Calculations on rhombohedral CaAl2O(BO3)2 (R-3c) (at 300 kelvin) with r²SCAN yield a frequency ω at which the normalized cumulative κL reaches 50% of 89 cm⁻¹ and a frequency ω at which the normalized cumulative κL reaches 90% of 262 cm⁻¹.
Calculations on hexagonal Ba3Fe2TiO9 (P6_3mc) with r2SCAN+U yield a mean force-constant self-term for Ba of 115 N/m, a mean force-constant self-term for Fe of 295 N/m, a mean force-constant self-term for Ti of 354 N/m and a mean force-constant self-term for O of 152 N/m.
With r²SCAN, we obtain for rhombohedral SrZr(BO3)2 (R-3) a u_rms,∥c(Sr, 298 K) of 0.087 angstrom, a Sr RMS displacement ⊥ c at 298 K of 0.099 angstrom, a u_rms,∥c(Zr, 298 K) of 0.080 angstrom, a Zr RMS displacement ⊥ c at 298 K of 0.066 angstrom, a u_rms,∥c(B, 298 K) of 0.089 angstrom and a B RMS displacement ⊥ c at 298 K of 0.075 angstrom.
Calculations on monoclinic Li2FeF5 (C2/c) with r2SCAN+U yield an rms displacement of Li along the a axis at 298 K of 0.129 angstrom, an rms displacement of Li along the b axis at 298 K of 0.125 angstrom, a u_rms,∥c(Li, 298 K) of 0.150 angstrom, an rms displacement of Fe along the a axis at 298 K of 0.098 angstrom, an rms displacement of Fe along the b axis at 298 K of 0.084 angstrom and a u_rms,∥c(Fe, 298 K) of 0.082 angstrom.
Calculations on tetragonal Cu2InAlSe4 (I-42m) with r²SCAN (remark: signs depend on the cell's orientation) yield a piezoelectric coefficient e14 of -0.13 C m⁻² and a piezoelectric coefficient e36 of -0.04 C m⁻².
With r2SCAN and r2SCAN+rVV10, we obtain for SiNF (Pmn21) a largest linear electro-optic coefficient of 0.95 pm/V, a max. electro-optic FOM (n³r) of 5.13 pm/V and a maximum electro-optic figure of merit n³r/ε (ε along the field) of 0.83 pm/V.
Calculations on monoclinic thorium tritelluride (P2_1/m) (at 300 kelvin) with r2SCAN+rVV10 yield a median group velocity of heat-carrying phonons along the direction of highest thermal conductivity of 1.2 km/s and a median heat-carrier lifetime in the most thermally conductive direction of 21 ps.
Calculations on rhombohedral KBBF (R32) (at 300 kelvin) with r²SCAN yield an a-axis lattice thermal conductivity of a single 100 nm grain of 4.1 W/m-K, a b-axis lattice thermal conductivity of a single 100 nm grain of 4.1 W/m-K and a grain-interior phonon thermal conductivity parallel to c at 100 nm grain size of 1.0 W/m-K.
Calculations on n-type carriers in trigonal AgScSe2 (P-3m1) with r2SCAN + SOC (remark: The undoped crystal's own electrons and holes change the coefficient by 10 μV/K or more up to 10¹⁸ per cm³ at 900 K, and the second set's often at heavier doping and lower temperature too. Those values hang on the gap, and on giving electrons and holes the same relaxation time. r2SCAN usually makes a gap too narrow. HSE06 gives these bands a gap of 1.38 eV) yield a Seebeck coefficient S at T = 600 K and doping concentration 1e+18 cm⁻³ of -656 uV/K, a Seebeck coefficient S at T = 600 K and doping concentration 1e+19 cm⁻³ of -459 uV/K, a Seebeck coefficient S at T = 600 K and doping concentration 1e+20 cm⁻³ of -268 uV/K and a Seebeck coefficient S at T = 600 K and doping concentration 1e+21 cm⁻³ of -116 uV/K.
With r²SCAN, we obtain for orthorhombic Ba5(BO3)3(CN) (C222_1) an rms displacement of C along the a axis at 298 K of 0.197 angstrom, an rms displacement of C along the b axis at 298 K of 0.168 angstrom, a u_rms,∥c(C, 298 K) of 0.126 angstrom, an rms displacement of O along the a axis at 298 K of 0.107 angstrom, an rms displacement of O along the b axis at 298 K of 0.122 angstrom and a u_rms,∥c(O, 298 K) of 0.125 angstrom.
Calculations on YAG (YAG) with HSE yield an optical permittivity ε_opt of 3.30, a n of 1.82, a birefringence Δn of 0.000, a R (below Eg) of 0.084 and an electronic polarizability αe of 22.4 Å³ per formula unit. Experimentally, Y3Al5O12 (Ia-3d) has an electronic permittivity of 3.5 (garnet) and a refractive index of 1.818 (garnet, single crystal, at 1064.2 nm).
Calculations on p-type conduction in cubic PdGa (P2_13) with r2SCAN + SOC (remark: The undoped crystal's own electrons and holes change the coefficient by 10 μV/K or more up to 10²¹ per cm³ at 300 K, up to 10²¹ at 600 K and up to 10²¹ at 900 K, and the second set's often at heavier doping and lower temperature too. Those values hang on the overlap, and on giving electrons and holes the same relaxation time. HSE06 gives these bands no gap) yield a Seebeck coefficient S at T = 900 K and doping concentration 1e+18 cm⁻³ of 20 uV/K, a Seebeck coefficient S at T = 900 K and doping concentration 1e+19 cm⁻³ of 20 uV/K, a Seebeck coefficient S at T = 900 K and doping concentration 1e+20 cm⁻³ of 20 uV/K and a Seebeck coefficient S at T = 900 K and doping concentration 1e+21 cm⁻³ of 21 uV/K.
Calculations on lisitsynite (KSi2BO6) with r²SCAN yield a max. longitudinal piezo coefficient e of 0.05 C m⁻², a longitudinal piezoelectric d constant maximised over direction of 0.5 pC/N, a maximum shear piezoelectric charge constant of 2.2 pC/N, an absolute hydrostatic piezoelectric constant dh of 0.0 pC/N, an effective g33 along the optimum direction of 10.2 mV m/N and a highest electromechanical coupling constant K² (thickness mode) of 0.0 %.
With HSE06 + SOC, we obtain for p-type conduction in monoclinic Ta12WO33 (C2) (remark: The holes are so heavy that they may hop rather than move in bands, which the calculation assumes) a Seebeck coefficient S at T = 300 K and doping concentration 1e+18 cm⁻³ of 700 uV/K, a Seebeck coefficient S at T = 300 K and doping concentration 1e+19 cm⁻³ of 501 uV/K, a Seebeck coefficient S at T = 300 K and doping concentration 1e+20 cm⁻³ of 302 uV/K and a Seebeck coefficient S at T = 300 K and doping concentration 1e+21 cm⁻³ of 76 uV/K.
With r2SCAN+rVV10, we obtain for rhombohedral Sc2CF2 (R-3m) (at 300 kelvin) a lattice thermal conductivity of 21 W/m-K, a lattice contribution to thermal conductivity in the isotopically pure limit of 21 W/m-K, a lattice thermal conductivity κL for 100 nm grains of 14 W/m-K, a lattice component of thermal diffusivity of 8.3 mm²/s, a CV/V of 2.56 MJ/(m³ K) and a heat-capacity-weighted phonon–phonon linewidth in per cent of frequency of 1.2.
With r2SCAN+U and HSE06, we obtain for hexagonal BaMnSi3O9 (P-6c2) a static relative permittivity of 8.5.